| Formula | Case | Theory | Remark | Result |
|---|---|---|---|---|
| elementary step (CH₃)₂NNH₂* → N(CH₃)₂* + NH₂* over Mo(110) in the presence of 2.9 preadsorbed (CH₃)₃CN species per nm² | 1.75 nm² cell | harmonic transition-state theory on RPBE//rev-vdW-DF2 | may be too fast, as any rise to the separated fragments isn't counted; the reactant is unbound in this method, so this means little | log10(k1/s⁻¹), forward step, T = 200 °C 4.6; log10(k1/s⁻¹), forward step, T = 300 °C 5.9; log10(k1/s⁻¹), forward step, T = 400 °C 6.9 |
| the reaction SiF3CH3* → SiF2CH3* + F* on Si/Ti-terminated C54-TiSi2(131) (axes a < b < c) | - | harmonic transition-state theory on RPBE//rev-vdW-DF2 | DFT didn't follow the whole path | log10(k1/s⁻¹), forward step, T = 200 °C 6.7; log10(k1/s⁻¹), forward step, T = 300 °C 7.7; log10(k1/s⁻¹), forward step, T = 400 °C 8.4; log₁₀(k_−1/s⁻¹), reverse step, per site with θ = 1 for each reacting adsorbate, T = 300 °C 1.1; log10 of the probability of reaction per surface impingement from the gas at 300 °C -7.0 |
| the reaction H2O* → OH* + H* on Ir(111) precovered with 2.9 CH2CHCH2 per nm² | 1.03 nm² cell | harmonic transition-state theory on RPBE//rev-vdW-DF2 | - | log10(k1/s⁻¹), forward step, T = 200 °C 2.3; log10(k1/s⁻¹), forward step, T = 300 °C 3.7; log10(k1/s⁻¹), forward step, T = 400 °C 4.7; log₁₀(k_−1/s⁻¹), reverse step, per site with θ = 1 for each reacting adsorbate, T = 300 °C 8.9 |
| NH₃* → NH₂* + H* step on the (101̄5) facet of Ru precovered with 1.2 DMPD per nm² | 1.69 nm² cell, dmpd: 2,4-dimethylpentadienyl | harmonic transition-state theory on optB88-vdW//rev-vdW-DF2 | the same calculation in rev-vdW-DF2 missed its lab check on clean surfaces' barriers | log10(k1/s⁻¹), forward step, T = 200 °C 3.9; log10(k1/s⁻¹), forward step, T = 300 °C 5.4; log10(k1/s⁻¹), forward step, T = 400 °C 6.4; log₁₀(k_−1/s⁻¹), reverse step, per site with θ = 1 for each reacting adsorbate, T = 300 °C 0.2 |
| reaction Ni(CH2CHCH2)(Cp)* → Ni(CH2CCH2)(Cp)* + H* on Ni-terminated δ-Ni2Si(100) (axes b < a < c) precovered with 2.9 N(CH3)2 per nm² | 1.05 nm² cell | harmonic transition-state theory on rev-vdW-DF2 | this method missed its lab check on clean surfaces' barriers; the layer rearranges into a higher form than its reference, and a lower one may exist; an adsorbate's ring lies on the surface, and has nearly left its metal; may be too fast, as any rise to the separated fragments isn't counted | log10(k1/s⁻¹), forward step, T = 200 °C 3.3; log10(k1/s⁻¹), forward step, T = 300 °C 5.1; log10(k1/s⁻¹), forward step, T = 400 °C 6.4 |
| elementary step AlCl₃* → AlCl₂* + Cl* on the Al/Ni-terminated NiAl(110) surface precovered by 2.4 acac nm⁻² | 1.64 nm² cell, acac: acetylacetonate | harmonic transition-state theory on r2SCAN+rVV10//rev-vdW-DF2 | the same calculation in rev-vdW-DF2 missed its lab check on clean surfaces' barriers; the saddle has no imaginary mode on a rigid slab; may be too fast, as any rise to the separated fragments isn't counted | log10(k1/s⁻¹), forward step, T = 200 °C 10.7; log10(k1/s⁻¹), forward step, T = 300 °C 10.9; log10(k1/s⁻¹), forward step, T = 400 °C 11.1; log10 of the reactive uptake coefficient at 300 °C, excluding site blocking by the layer 0.0 |
| the reaction CH3NH* → CH2NH* + H* on Mo/Si-terminated tetragonal MoSi2(110) | - | harmonic transition-state theory on rev-vdW-DF2 | this method missed its lab check on barriers | log10(k1/s⁻¹), forward step, T = 200 °C 4.3; log10(k1/s⁻¹), forward step, T = 300 °C 5.7; log10(k1/s⁻¹), forward step, T = 400 °C 6.7; log₁₀(k_−1/s⁻¹), reverse step, per site with θ = 1 for each reacting adsorbate, T = 300 °C 4.1 |
| the reaction Al(iPr-amd)I* → Al(iPr-amd)* + I* on Al/Cu-terminated θ-CuAl2(101) | iPr-amd: N,N'-diisopropylacetamidinate | harmonic transition-state theory on r2SCAN+rVV10//rev-vdW-DF2 | the same calculation in rev-vdW-DF2 missed its lab check on barriers | log10(k1/s⁻¹), forward step, T = 200 °C 12.6; log10(k1/s⁻¹), forward step, T = 300 °C 12.9; log10(k1/s⁻¹), forward step, T = 400 °C 13.1; log₁₀(k_−1/s⁻¹), reverse step, per site with θ = 1 for each reacting adsorbate, T = 300 °C 13.1 |
| surface reaction CH₃Br_ads → CH₃_ads + Br_ads on single-crystal W(110) | - | harmonic transition-state theory on RPBE//rev-vdW-DF2 | - | log10(k1/s⁻¹), forward step, T = 200 °C 10.2; log10(k1/s⁻¹), forward step, T = 300 °C 10.7; log10(k1/s⁻¹), forward step, T = 400 °C 11.1; log₁₀(k_−1/s⁻¹), reverse step, per site with θ = 1 for each reacting adsorbate, T = 300 °C -7.0; log10 of the probability of reaction per surface impingement from the gas at 300 °C -3.3 |
| *CH₂CCH(CH₂)O + *O → *CH₂CH(O)CCH + *OH on Rh(100) | - | harmonic transition-state theory on rev-vdW-DF2 | this method missed its lab check on barriers; a lower path, on which other bonds change too, may exist | log10(kf/s⁻¹) at 200 °C, per site at unit coverages 2.1; log10(kf/s⁻¹) at 300 °C, per site at unit coverages 4.0; log10(kf/s⁻¹) at 400 °C, per site at unit coverages 5.3; log₁₀(k_−1/s⁻¹), reverse step, per site with θ = 1 for each reacting adsorbate, T = 300 °C 0.6 |
| reaction SiH3CH3* → CH3* + SiH3* on Co/Si-terminated CoSi(100) precovered with 1.9 (EtCp) per nm² | 1.56 nm² cell | harmonic transition-state theory on optB88-vdW//rev-vdW-DF2 | the same calculation in rev-vdW-DF2 missed its lab check on clean surfaces' barriers; it may split as it lands | log10(k1/s⁻¹), forward step, T = 200 °C 1.6; log10(k1/s⁻¹), forward step, T = 300 °C 3.4; log10(k1/s⁻¹), forward step, T = 400 °C 4.6 |
| dissociation of adsorbed SiCl₂F into adsorbed SiCl₂ and F on the Co/Si-terminated CoSi₂(110) surface | - | harmonic transition-state theory on r2SCAN+rVV10//rev-vdW-DF2 | the same calculation in rev-vdW-DF2 missed its lab check on barriers | log10(k1/s⁻¹), forward step, T = 200 °C 7.7; log10(k1/s⁻¹), forward step, T = 300 °C 8.6; log10(k1/s⁻¹), forward step, T = 400 °C 9.2; log₁₀(k_−1/s⁻¹), reverse step, per site with θ = 1 for each reacting adsorbate, T = 300 °C 10.8 |
| MoCl₄ + SiH₃ → MoCl₃ + SiH₃Cl reaction with all species adsorbed on Si-terminated Mo₅Si₃(110) | - | harmonic transition-state theory on rev-vdW-DF2 | this method missed its lab check on barriers; a bond is so stretched that an adsorbate may be little more than its pieces; the barrier may be far too high, as the path may not begin at the reactant's lowest pose; the path may not begin at the reactant's pose | log10(kf/s⁻¹) at 200 °C, per site at unit coverages -1.2; log10(kf/s⁻¹) at 300 °C, per site at unit coverages 1.3; log10(kf/s⁻¹) at 400 °C, per site at unit coverages 3.1 |
| loss of SiH₃ from adsorbed SiH₃CH₃, giving CH₃* and SiH₃*, on Si-terminated NbSi₂(101̄2) already carrying 3.9 N(CH₃)₂ per nm² | 1.53 nm² cell | harmonic transition-state theory on RPBE//rev-vdW-DF2 | an adsorbed state may be short-lived; the surface itself rearranges; the layer rearranges into a higher form than its reference, and a lower one may exist; the reactant is unbound in this method, so this means little | log10(k1/s⁻¹), forward step, T = 200 °C -20.7; log10(k1/s⁻¹), forward step, T = 300 °C -15.3; log10(k1/s⁻¹), forward step, T = 400 °C -11.6 |
| reaction Sc(MeCp)3* → Sc(MeCp)2* + (MeCp)* on Al/Sc-terminated Al3Sc(111) precovered with 6.9 CH3 per nm² | 2.03 nm² cell | harmonic transition-state theory on optB88-vdW//rev-vdW-DF2 | the same calculation in rev-vdW-DF2 missed its lab check on clean surfaces' barriers; only an estimate, as no saddle converged; may be too fast, as any rise to the separated fragments isn't counted | log10(k1/s⁻¹), forward step, T = 200 °C -7.7; log10(k1/s⁻¹), forward step, T = 300 °C -4.1; log10(k1/s⁻¹), forward step, T = 400 °C -1.6; log10 of the reactive uptake coefficient at 300 °C, excluding site blocking by the layer -16.3 |
| reaction Ni(tmeda)Cl2* + Al* → Ni(tmeda)Cl* + AlCl* on Al-terminated Ni2Al3(10-11) | tmeda: tetramethylethylenediamine | harmonic transition-state theory on optB88-vdW//rev-vdW-DF2 | the same calculation in rev-vdW-DF2 missed its lab check on barriers; the barrier may be too low, as DFT didn't follow the whole path | log10(kf/s⁻¹) at 200 °C, per site at unit coverages 7.3; log10(kf/s⁻¹) at 300 °C, per site at unit coverages 8.3; log10(kf/s⁻¹) at 400 °C, per site at unit coverages 8.9; log₁₀(k_−1/s⁻¹), reverse step, per site with θ = 1 for each reacting adsorbate, T = 300 °C 5.4 |
| reaction Al(C2H5)2(Cp)* → Al(C2H5)(Cp)* + C2H5* on Al-terminated RuAl(100) | - | harmonic transition-state theory on rev-vdW-DF2 | this method missed its lab check on barriers; an adsorbate's ring lies on the surface, and has nearly left its metal | log10(k1/s⁻¹), forward step, T = 200 °C 4.6; log10(k1/s⁻¹), forward step, T = 300 °C 6.1; log10(k1/s⁻¹), forward step, T = 400 °C 7.1 |
| breakdown of CH₃NC(CH₃)(O)NCH₂ already adsorbed on cobalt (0001) into CH₃NC(CH₃)O* and CH₂N* | - | harmonic transition-state theory on RPBE//rev-vdW-DF2 | - | log10(k1/s⁻¹), forward step, T = 200 °C 11.3; log10(k1/s⁻¹), forward step, T = 300 °C 11.7; log10(k1/s⁻¹), forward step, T = 400 °C 12.0; log₁₀(k_−1/s⁻¹), reverse step, per site with θ = 1 for each reacting adsorbate, T = 300 °C -4.1 |
| Hf(HBr)(NH)Br* → Hf(NH)Br* + HBr* on Hf/N-terminated HfN(100) | - | harmonic transition-state theory on rev-vdW-DF2 | this method missed its lab check on barriers; freeing the products takes more than this barrier; a reactant or product has no intact minimum; further bonds break past the saddle | log10(k1/s⁻¹), forward step, T = 200 °C 10.9; log10(k1/s⁻¹), forward step, T = 300 °C 11.1; log10(k1/s⁻¹), forward step, T = 400 °C 11.3 |
| SiH₃CH₃(ads) → SiH₂CH₃(ads) + H(ads) on Mo₃Si(110) (Si termination, Si precoverage 17.7 nm⁻²) | 1.35 nm² cell | harmonic transition-state theory on r2SCAN+rVV10//rev-vdW-DF2 | the same calculation in rev-vdW-DF2 missed its lab check on clean surfaces' barriers; the search may have missed a lower arrangement of the layer | log10(k1/s⁻¹), forward step, T = 200 °C 4.4; log10(k1/s⁻¹), forward step, T = 300 °C 5.6; log10(k1/s⁻¹), forward step, T = 400 °C 6.5; log10 of the probability of reaction per surface impingement from the gas at 300 °C -5.9 |
| reaction Ni(Me-amd)* → Ni* + Me-amd* on Ni/Si-terminated NiSi(010) (axes b < a < c) | Me-amd: N,N'-dimethylacetamidinate | harmonic transition-state theory on optB88-vdW//rev-vdW-DF2 | the same calculation in rev-vdW-DF2 missed its lab check on barriers; the barrier may be too low, as DFT didn't follow the whole path | log10(k1/s⁻¹), forward step, T = 200 °C 8.3; log10(k1/s⁻¹), forward step, T = 300 °C 9.2; log10(k1/s⁻¹), forward step, T = 400 °C 9.8; log₁₀(k_−1/s⁻¹), reverse step, per site with θ = 1 for each reacting adsorbate, T = 300 °C 6.8 |
| the reaction Zr(CH3)* + H* → Zr* + CH4* on Si-terminated ZrSi2(021) (axes c < a < b) | - | harmonic transition-state theory on rev-vdW-DF2 | this method missed its lab check on barriers; only an estimate, as no saddle converged | log10(kf/s⁻¹) at 200 °C, per site at unit coverages 2.1; log10(kf/s⁻¹) at 300 °C, per site at unit coverages 3.9; log10(kf/s⁻¹) at 400 °C, per site at unit coverages 5.1; log₁₀(k_−1/s⁻¹), reverse step, per site with θ = 1 for each reacting adsorbate, T = 300 °C 6.2 |
| the reaction Ni(CH2CHCH2)* → Ni* + CH2CHCH2* on Ni(111) | - | harmonic transition-state theory on r2SCAN+rVV10//rev-vdW-DF2 | the same calculation in rev-vdW-DF2 missed its lab check on barriers | log10(k1/s⁻¹), forward step, T = 200 °C 8.9; log10(k1/s⁻¹), forward step, T = 300 °C 9.4; log10(k1/s⁻¹), forward step, T = 400 °C 9.7; log₁₀(k_−1/s⁻¹), reverse step, per site with θ = 1 for each reacting adsorbate, T = 300 °C 9.2 |
| bond cleavage in Al(CH₃)₂Cl* yielding Al(CH₃)₂* and Cl* on the Al/Rh-terminated (110) facet of RhAl decorated with Rh adatoms at 15.8 nm⁻² | 1.01 nm² cell | harmonic transition-state theory on RPBE//rev-vdW-DF2 | an adsorbed state may be short-lived; it may split as it lands; may be too fast, as any rise to the separated fragments isn't counted | log10(k1/s⁻¹), forward step, T = 200 °C 10.6; log10(k1/s⁻¹), forward step, T = 300 °C 10.8; log10(k1/s⁻¹), forward step, T = 400 °C 11.1 |
| Mo(NH₃)I₃* decomposition to Mo(NH₂)I₃* + H* over Mo/N-terminated β-Mo₂N(001) | - | harmonic transition-state theory on r2SCAN+rVV10//rev-vdW-DF2 | the same calculation in rev-vdW-DF2 missed its lab check on barriers; may include the slab's own magnetism; close to its periodic image, so may depend on the cell's size; only an estimate, as no saddle converged | log10(k1/s⁻¹), forward step, T = 200 °C 8.8; log10(k1/s⁻¹), forward step, T = 300 °C 9.5; log10(k1/s⁻¹), forward step, T = 400 °C 10.0 |